DFT results

r2SCAN-D4//ωB97X-D3(BJ) gives the product complex of the gas-phase protolysis NbCp(CO)4 + HI → NbI(CO)4 + CpH (singlet state) (remark: not checked against measurements) a 298 K enthalpy referenced to the isolated reactants of 12.3 kJ mol⁻¹.